Simulation summary

When vanadium substituting for Ta in trigonal ditantalum nitride (P-31m, trigonal) (1 in 18) is calculated with r²SCAN, the substitution energy E_sub is 0.17 eV. When tetragonal PbCdZn2Se4 (I-4, tetragonal) is calculated with r²SCAN, the theoretical lowest direct band-gap energy E_dir is 2.083 eV. We ran PBEsol on P substituting for S (site 4 of 7) in SnGa4S7 (Pc) (1 in 14) and found that its substitution energy E_sub is 1.93 eV. We ran r²SCAN on Sr substituting for Na in NaH3PNO3 (P63) (1 in 6) and found that its cell parameter a is 5.799 Å, its average distance from the dopant site to its 6 nearest neighbors is 2.482 Å and its volume change per atom is 6.853 %. We ran optB88-vdW on the hexagonal La2GaAl2Ge(11-20) surface (P-6m2, hexagonal) (8.6 Å film) (remark: doubtful: it includes the strain energy of another functional's geometry) and found that its surface energy σ is 1.26 J/m^2. We ran r²SCAN+SOC on the (001) surface of Sr2PdIn2 (C2/m) (11.0 Å film) and found that its work function φ is 3.09 eV. We ran N12 on rhombohedral La6SnO12 (R-3, rhombohedral) and found that its density of states within about 0.4 eV of the Fermi energy is 1.074 states/eV per atom. We ran TASK on HfTa4C5 (I4/m) and found that its density of states within about 0.2 eV of the Fermi energy is 0.258 states/eV per atom.